Computed values

MgPt3 in Pm-3m, neutral Pt vacancy, 32-atom cell, Pt-rich / mBEEF (remark: doubtful: it includes the strain energy of another functional's geometry) / formation energy: 2.2 eV
Ba6Pt2PdAu in R3, neutral Pd-on-Pt antisite defect (site 1 of 2), 30-atom cell, from the pure elements / HSE06 hybrid DFT (remark: doubtful: it includes the strain energy of another functional's geometry) / formation energy: 0.5 eV
RaB2PbO6 in R-3, neutral B-site vacancy, 30-atom cell, from the pure elements / HSE06 hybrid DFT (remark: doubtful: it includes the strain energy of another functional's geometry) / formation energy: 11.1 eV
Fe3Sn7 in Im-3m, neutral Fe-site vacancy, 40-atom cell, Sn-rich / r2SCAN+SOC / formation energy: 0.6 eV
Ba2Ag2Se3 in P-1, neutral Ag-on-Se antisite defect (4-fold site), 28-atom cell, from the pure elements / optB88-vdW (remark: doubtful: it includes the strain energy of another functional's geometry) / formation energy: 3.3 eV
Ca3AsClBr2 in P4/mmm, neutral As-on-Cl antisite, 28-atom cell, from the pure elements / HSE06 hybrid DFT (remark: doubtful: it includes the strain energy of another functional's geometry) / formation energy: 4.8 eV
V4C3 in Cmmm, neutral C-site vacancy (site 1 of 2), 28-atom cell, V-rich / r2SCAN meta-GGA / formation energy: 0.9 eV
Au5Zn4Ge in P4/mmm, neutral Au-site vacancy (site 1 of 3), 40-atom cell, from the pure elements / DFT (PBEsol) / formation energy: 0.6 eV
Cd3Ga2GeO8 in Cm, neutral O-site vacancy (site 5 of 8), 28-atom cell, from the pure elements / DFT-LDA (remark: doubtful: it includes the strain energy of another functional's geometry) / formation energy: 3.6 eV
GaAl6As6Sb in Cm, neutral H interstitial, 42-atom cell, from the pure elements / rev-vdW-DF2 (remark: doubtful: it includes the strain energy of another functional's geometry) / formation energy: 1.5 eV
Ta2WGe3Si3 in C2, neutral Ta-site vacancy, 27-atom cell, from the pure elements / DFT (PBEsol) / formation energy: 2.5 eV
MoO3 in P1, neutral Mo-site vacancy (site 1 of 4), 32-atom cell, Mo-rich / HSE06 hybrid DFT (remark: doubtful: it includes the strain energy of another functional's geometry) / formation energy: 11.0 eV
Al5Ge in Cmmm, neutral Ge-on-Al antisite (site 3 of 3), 36-atom cell, Al-rich / optB86b-vdW (remark: doubtful: it includes the strain energy of another functional's geometry) / formation energy: 0.0 eV
La2Pt2SbP in P3m1, neutral Sb vacancy, 24-atom cell, from the pure elements / HSE06 hybrid DFT (remark: doubtful: it includes the strain energy of another functional's geometry) / formation energy: 2.8 eV
AgCu4F8 in C2/m, neutral F-site vacancy (site 2 of 3), 26-atom cell, from the pure elements / r2SCAN meta-GGA / formation energy: 3.6 eV
In2SnGeTe4 in P2/m, neutral Sn-on-Ge antisite defect, 32-atom cell, from the pure elements / r2SCAN+rVV10+SOC / formation energy: -0.5 eV
Ca2Zn3Ga4Al in P-4m2, neutral Zn-on-Ga antisite (site 2 of 3), 40-atom cell, from the pure elements / r2SCAN meta-GGA / formation energy: 0.2 eV
In4Al3As7 in Imm2, neutral Al-on-As antisite defect (next to 1 Al and 3 In), 28-atom cell, from the pure elements / DFT (PBEsol) / formation energy: 2.5 eV
Ti2TaNbCo12 in P4/mmm, neutral Ti-site vacancy, 32-atom cell, from the pure elements / DFT (PBEsol) (remark: doubtful: the cells may be in different spin or electronic states, so their differences needn't come from the stated change) / formation energy: 4.5 eV
La4Pt3Au in Pm-3m, neutral Au-on-La antisite defect (next to 2 Au and 4 Pt), 32-atom cell, from the pure elements / r2SCAN meta-GGA (remark: doubtful) / formation energy: 2.4 eV
TaPd6Te in P4/mmm, neutral Pd-site vacancy (next to 8 Pd, 2 Ta and 2 Te), 32-atom cell, from the pure elements / HSE06 hybrid DFT (remark: doubtful: it includes the strain energy of another functional's geometry) / formation energy: 1.7 eV
Sr2Zn3Ga5 in P-4m2, neutral interstitial H atom, 30-atom cell, from the pure elements / r2SCAN meta-GGA / formation energy: 0.0 eV
AuCu5Ga2 in I4/mmm, neutral Au-on-Cu antisite (next to 2 Au, 6 Cu and 4 Ga), 32-atom cell, from the pure elements / HSE06 hybrid DFT (remark: doubtful: it includes the strain energy of another functional's geometry) / formation energy: 0.3 eV
CsLiI2 in P4/nmm, neutral I-site vacancy (6-fold site), 64-atom cell, from the pure elements / HSE06 hybrid DFT (remark: doubtful: it includes the strain energy of another functional's geometry) / formation energy: 3.8 eV
double perovskite Ca2CoTeO6, neutral O-site vacancy (site 3 of 3), 40-atom cell, from the pure elements / DFT (PBEsol) / formation energy: 3.1 eV
cubic quadruple perovskite CaMn7O12, neutral Mn-site vacancy (6-fold site), 40-atom cell, from the pure elements / HSE06 hybrid DFT (remark: not the ground state; doubtful: it includes the strain energy of another functional's geometry) / formation energy: 4.9 eV
Ba2IrAgN in P4/mmm, neutral Ba-site vacancy, 30-atom cell, from the pure elements / HSE06 hybrid DFT (remark: doubtful: it includes the strain energy of another functional's geometry) / formation energy: 2.4 eV
Na2IrF6 in P-31m, neutral F-site vacancy, 27-atom cell, from the pure elements / DFT-LDA (remark: doubtful: it includes the strain energy of another functional's geometry) / formation energy: 4.6 eV
Ta2WSe2Te4 in P3m1, neutral Ta-on-Te antisite defect (site 3 of 4), 36-atom cell, from the pure elements / MACE-MPA-0 (machine-learned potential) (remark: doubtful: it includes the strain energy of another functional's geometry) / formation energy: 3.5 eV
TaW2MoSe8 in Cm, neutral W-site vacancy (site 2 of 2), 24-atom cell, from the pure elements / r2SCAN+D3(BJ)-ATM / formation energy: 3.6 eV
B2 WMo, neutral Mo-site vacancy, 32-atom cell, Mo-rich / DFT (PBEsol) (remark: doubtful) / formation energy: 3.4 eV
SnGe15 in Amm2, neutral Ge-site vacancy (site 9 of 11), 32-atom cell, Sn-rich / HSE06 hybrid DFT (remark: doubtful: it includes the strain energy of another functional's geometry) / formation energy: 3.1 eV